First-principles data

r²SCAN+rVV10 with HSE06 band edges predicts that Fm-3m Au(111) on C2/c ZrMo2O8(20-1) (remark: this method failed a lab check: a barrier's change between two metals on one substrate) has a ΦBn of 0.501 eV and a ΦBp of 3.83 eV.
r²SCAN+rVV10 predicts that the matlockite-type CaHBr(001)/cubic HfO2(110) interface has an interfacial work of separation of 0.332 J m⁻², a closest atomic contact across the interface of 3.08 Å and an interface dipole (ID) of -0.315 eV.
r²SCAN+rVV10 predicts that the face-centered cubic Al(100)/orthorhombic AgCuS(010) interface (remark: this method failed a lab check: work of separation) has an interfacial work of separation of 1.58 J m⁻².
r²SCAN+rVV10 predicts that the CuAu-I-type MnPt(110)/orthorhombic Na3AgO2(001) interface has a closest atomic contact across the interface of 1.99 Å and an interface dipole (ID) of 3.23 eV.
DFT (r2SCAN) gives the a-ZrO2–AuBi interface (remark: a learned potential made the glass; this method failed a lab check: effective work function on HfO₂) a WF_eff of 4.36 eV.
r²SCAN+rVV10 predicts that P-62m Pd2Si(11-21) on P63/mmc Ru(10-11), fit 3 has an interfacial work of separation of 4.13 J m⁻², a closest atomic contact across the interface of 2.38 Å and a contact potential difference Φ(film) − Φ(substrate) of 0.0393 eV.
r²SCAN+rVV10 with HSE06 band edges gives the Rh(111)/1L-PtS2 contact (remark: the sheet didn't stay whole; this method failed a lab check: a barrier's change between two contacts, against spectra) a ΦBn of 1.28 eV and a ΦBp of 1.37 eV.
r²SCAN+rVV10 with HSE06 band edges predicts that cubic RuS2(100) covered by cubic KNiF3(100) has a barrier height for holes going from the film to the substrate of -1.06 eV and a barrier height for electrons going from the substrate to the film of 3.43 eV.
r²SCAN+rVV10 gives Pnma Ni2Si(001) on R-3m B6O(01-12) a closest atomic contact across the interface of 1.89 Å and an interface dipole (ID) of 0.130 eV.
r²SCAN+rVV10 with HSE06 band edges predicts that tetragonal Cu2ZnGeS4(110) contacted by CsCl-type TiTc(110) (remark: this method failed a lab check: a barrier's change between two metals on one substrate) has a ΦBn of 0.954 eV and a ΦBp of 0.707 eV.
HSE06 + spin-orbit coupling gives the Si0.25Ge0.75/Si0.5Ge0.5 heterojunction on Si0.5Ge0.5(001) a barrier height for electrons going from the first layer to the second layer of -0.146 eV, a barrier height for holes going from the first layer to the second layer of 0.266 eV, a computed bandgap of the first layer of 0.848 eV and a computed bandgap of the second layer of 0.968 eV.
r²SCAN+rVV10 predicts that the tetragonal Ta3B2(100)/cubic Rb2Te(110) interface (remark: this method failed a lab check: work of separation) has an interfacial work of separation of 1.20 J m⁻².
r²SCAN+rVV10 with HSE06 band edges predicts that C2/c MgGeO3(110) on Pbam Ca2SnO4(111) has a barrier height for holes going from the film to the substrate of -0.0506 eV and a barrier height for electrons going from the substrate to the film of 0.0603 eV.
r²SCAN+rVV10 predicts that the In(001)/1L-WSSe (S side down) contact has a work per unit area to rigidly separate the interface of 0.390 J m⁻², an interlayer spacing at the contact of 3.20 Å, a contact work function of 4.07 eV and a ΔE_vac on adding the sheet of -0.341 eV.
DFT (r2SCAN) predicts that SrPtGa (Pnma, orthorhombic) has an E_f of -0.87 eV per atom.
r²SCAN+rVV10 gives the cubic PdCu3(111)/cubic LiZn(111) interface an interfacial work of separation of 2.06 J m⁻², a closest atomic contact across the interface of 2.38 Å and a contact potential difference Φ(film) − Φ(substrate) of 2.01 eV.